At the SG4 level, the (100) ordered In<sub>0.5</sub>Al<sub>0.5</sub>Se surface (No. 140) (d<sub>slab</sub> = 12.2 Å) (remark: doubtful) shows an average DOS within approximately ±0.2 eV of the Fermi level of 0.130 states/eV per atom.

According to DFT-PBEsol, the (100) MgAgCu<sub>2</sub> surface (No. 119) (d<sub>slab</sub> = 7.7 Å) (remark: doubtful) has an average DOS within approximately ±0.2 eV of the Fermi level of 0.323 states/eV per atom.

According to DFT (r2SCAN), the (001) Nb<sub>4</sub>InTe<sub>4</sub>Se<sub>4</sub> surface (No. 216) (d<sub>slab</sub> = 11.0 Å) has an average DOS within approximately ±0.2 eV of the Fermi level of 0.419 states/eV per atom.

According to vdW-DF3-opt2, MgY<sub>2</sub>S<sub>3</sub> (No. 139) has an average DOS within approximately ±0.2 eV of the Fermi level of 0.275 states/eV per atom.